First-principles data

- Co-Ni-Cu-Al compound CoNi$_3$CuAl$_5$ (#99), Zn$_{Ni}$ (site 1 of 3), 1 in 12: r2SCAN electronic density of states near the Fermi level (within about 0.4 eV) 0.331 states/eV per atom, spin polarization P close to the Fermi level 4.36 %, maximum atom-resolved spin moment 0.715 μ_B